Calculated properties

Compound  Symmetry  Theory  Volume [Å³ per atom]
CuFe2O4  C2/c  r²SCAN+rVV10  10.3
Li5CuS3  Imm2  r2SCAN  14.9
CaMn(CO3)2  P21/c  r²SCAN+U  11.5
SrCoO2 (strontium cobalt oxide)  Cmcm  r²SCAN+U  13.8